Computed values

r2SCAN meta-GGA gives VScAs (Pnma) a Sc-site Vzz of -1.15 ×10²¹ V/m², a (Vxx − Vyy)/Vzz at the Sc site of 0.77, a Sc quadrupolar coupling magnitude of 6.14 MHz, a highest Sc NQR frequency of 1.23 MHz, a V-site Vzz of -2.44 ×10²¹ V/m² and a (Vxx − Vyy)/Vzz at the V site of 0.22.

r2SCAN meta-GGA gives IrRb₃Cs₂O₆ (C2/m) a Cs-site Vzz of 20.3 ×10²¹ V/m², a (Vxx − Vyy)/Vzz at the Cs site of 0.06, a Cs quadrupolar coupling magnitude of 1.69 MHz and a highest Cs NQR frequency of 0.361 MHz.